Ba2Sr4Se3Te3 (C2/m) by DFT (PBEsol) → hole mass (harmonic mean over directions) 0.397 m_e, shear modulus (Hill average) 22.88 GPa, Young's modulus (Hill average) 57.26 GPa, highest zone-centre vibration of the computed cell 144.4 cm⁻¹, energy of mixing from Ba2SeTe and Sr2SeTe in the R-3m structure 11.65 meV/atom, Poisson's ratio (Hill average) 0.251
orthorhombic Al5P2As3 (Imm2, orthorhombic) by DFT (PBEsol) → hole mass (harmonic mean over directions) 0.314 m_e, shear modulus (Hill average) 41.97 GPa, Young's modulus (Hill average) 106.7 GPa, Poisson's ratio (Hill average) 0.272, Vickers hardness (empirical estimate) 6.337 GPa
monoclinic CaSrBa3O5 (Cm, monoclinic) by HSEsol+SOC (remark: doubtful) → hole mass (harmonic mean over directions) 0.913 m_e
tetragonal La2SrS2F4 (I4/mmm, tetragonal) by AM05 → hole mass (harmonic mean over directions) 0.631 m_e
tetragonal AlCuSiSe4 (I-4, tetragonal) by AM05 → hole mass (harmonic mean over directions) 0.457 m_e
AuAlSe2 (Pccm) by vdW-DF3-opt1 (remark: doubtful) → hole mass (harmonic mean over directions) 0.316 m_e
monoclinic GaSb4As5 (Cm, monoclinic) by DFT (PBEsol) → hole mass (harmonic mean over directions) 0.346 m_e
rhombohedral In2SeS (R3m, rhombohedral) by GAM (remark: doubtful: it relaxed to a cell whose proportions differ from the given one's by over 8%) → hole mass (harmonic mean over directions) 0.281 m_e
tetragonal Hf2SrPb2O7 (I4/mmm, tetragonal) by rev-vdW-DF2 → hole mass (harmonic mean over directions) 1.153 m_e
tetragonal Li2NaRbSe2 (P4mm, tetragonal) by optB88-vdW (remark: doubtful) → hole mass (harmonic mean over directions) 0.939 m_e
Ag2HgSiS3Se (Cm) by DFT (r2SCAN) → hole mass (harmonic mean over directions) 0.969 m_e
rhombohedral In2Zn2MgO6 (R3m, rhombohedral) by DFT (PBEsol) → hole mass (harmonic mean over directions) 0.711 m_e, shear modulus (Hill average) 46.05 GPa, Young's modulus (Hill average) 124.2 GPa, elastic constant C11 215.3 GPa, elastic constant C12 137.0 GPa
trigonal RhBaAsO6 (P312, trigonal) by DFT (r2SCAN) → hole mass (harmonic mean over directions) 1.538 m_e, largest spin moment on one atom 0.970 μB
rhombohedral Li6KAsO6 (R-3m, rhombohedral) by DFT (PBEsol) → hole mass (harmonic mean over directions) 1.689 m_e, shear modulus (Hill average) 58.55 GPa, Young's modulus (Hill average) 146.7 GPa, elastic constant C11 173.4 GPa, elastic constant C12 68.68 GPa
monoclinic PbBa2SiSe6 (C2, monoclinic) by DFT (r2SCAN) → hole mass (harmonic mean over directions) 1.040 m_e
monoclinic GaInP2O8 (C2, monoclinic) by DFT (LDA) (remark: doubtful) → hole mass (harmonic mean over directions) 3.472 m_e